Computed values

At the RPBE//rev-vdW-DF2 level, the reaction Ta(CH3)3Cl2(g) + (CH3)2NNH2(g) → TaN(s) + HCN(g) + H2(g) + 4 CH3(g) + 2 HCl(g) (remark: this method missed its lab check, putting depositions too far uphill) shows an electronic contribution to the reaction energy of 6.55 eV, a thermodynamic driving force as ΔG of reaction at 200 °C, each gas at 1 bar of 1.71 eV, a thermodynamic driving force as ΔG of reaction at 300 °C, each gas at 1 bar of 0.90 eV and a thermodynamic driving force as ΔG of reaction at 400 °C, each gas at 1 bar of 0.08 eV.

According to rev-vdW-DF2, SiH<sub>2</sub>Cl<sub>2</sub> on Si-terminated C54 TiSi<sub>2</sub>(111) with preadsorbed CH<sub>3</sub>CH(CH<sub>3</sub>)O (4.4 nm⁻²) (slab area 1.36 × 10⁻¹⁴ cm² per cell) (remark: the surface itself rearranges; the layer rearranges into a lower form than its reference; an adsorbed state may be short-lived; the search may have missed a lower arrangement of the layer) has a total net Bader charge summed over the adsorbate atoms of 0.00 e, an adsorption-induced work function shift Δφ of -0.09 eV and a highest adsorbate normal-mode frequency (harmonic approximation) of 2214 1/cm.